Calculated properties

1. clean (111) surface of copper, full inhibitor layer of benzaldehyde (bound by benzaldehyde → C7H5O* + ½ H2), A = 1.48 nm², θ = 4.7 molecules nm⁻²: rev-vdW-DF2//r²SCAN+rVV10 (remark: r2SCAN+rVV10 missed its lab check on layers' densities and losses; the full layer is unfavourable at 200 °C and 100 Pa; this layer may not form) mean reaction energy, ΔE_rxn, per molecule -0.08 eV, ΔEr of re-attaching the weakest-held molecule 0.21 eV
2. amorphous TiO2 with 4.1 OH/nm², full inhibitor layer of (dimethylamino)trimethylsilane (bound by SiMe3(NMe2) + H* → SiC3H9* + C2H7N), A = 1.46 nm², θ = 3.4 molecules nm⁻²: rev-vdW-DF2//r²SCAN+rVV10 (remark: r2SCAN+rVV10 missed its lab check on layers' densities and losses; one patch of a glass that a learned potential made) mean reaction energy, ΔE_rxn, per molecule -0.95 eV, ΔEr of re-attaching the weakest-held molecule -0.92 eV
3. clean (0001) surface of ruthenium, full inhibitor layer of 1,2,4-triazole (bound by triazole → C2H3N3*), A = 1.57 nm², θ = 3.8 molecules nm⁻²: optB88-vdW//r²SCAN+rVV10 (remark: r2SCAN+rVV10 missed its lab check on layers' densities and losses) mean reaction energy, ΔE_rxn, per molecule -2.95 eV, ΔEr of re-attaching the weakest-held molecule -2.94 eV
4. amorphous Si3N4 with 4.3 NH2 and 4.3 NH per nm², full inhibitor layer of benzenethiol (bound by PhSH + NH2* → C6H5S* + NH3), 1.16 nm² cell, 3.4 molecules per nm²: rev-vdW-DF2//r²SCAN+rVV10 (remark: r2SCAN+rVV10 missed its lab check on layers' densities and losses; one patch of a glass that a learned potential made; the slab has a lower form; this layer may not form) mean reaction energy, ΔE_rxn, per molecule -0.24 eV, ΔEr of re-attaching the weakest-held molecule -0.03 eV
5. amorphous Al2O3 with 7.2 OH/nm², full inhibitor layer of imidazole (bound by imidazole → imidazole*), A = 1.11 nm², θ = 1.8 molecules nm⁻²: ωB97M-V//r²SCAN+rVV10 (remark: r2SCAN+rVV10 missed its lab check on layers' densities and losses; one more molecule would fit; one patch of a glass that a learned potential made; the slab has a lower form) mean reaction energy, ΔE_rxn, per molecule -1.37 eV, ΔEr of re-attaching the weakest-held molecule -1.20 eV
6. bare TiN(100) slab, full inhibitor layer of pyrrole (bound by pyrrole → C4H4N* + ½ H2), A = 1.78 nm², θ = 3.9 molecules nm⁻²: r²SCAN+rVV10 (remark: this method missed its lab check on layers' densities and losses) mean reaction energy, ΔE_rxn, per molecule -1.14 eV, ΔEr of re-attaching the weakest-held molecule -1.08 eV
7. amorphous SiO2 with 4.1 OH/nm², full inhibitor layer of 1-hexene (bound by BuCHCH2 + H* → C6H13*), A = 1.45 nm², θ = 3.4 molecules nm⁻²: optB88-vdW//r²SCAN+rVV10 (remark: r2SCAN+rVV10 missed its lab check on layers' densities and losses; one patch of a glass that a learned potential made; the slab has a lower form; this layer may not form) mean reaction energy, ΔE_rxn, per molecule -1.18 eV, ΔEr of re-attaching the weakest-held molecule -1.20 eV
8. amorphous HfO2 slab terminated by 6.7 F per nm², full inhibitor layer of aniline (bound by aniline → aniline*), A = 1.19 nm², θ = 3.3 molecules nm⁻²: optB88-vdW//r²SCAN+rVV10 (remark: r2SCAN+rVV10 missed its lab check on layers' densities and losses; one patch of a glass that a learned potential made; the slab has a lower form) mean reaction energy, ΔE_rxn, per molecule -1.46 eV, ΔEr of re-attaching the weakest-held molecule -1.13 eV